First-principles data

Sc2Si3Ge (Pm) by DFT-r2SCAN => ⟨d⟩ from the Si site to its 12 NNs 2.984 Å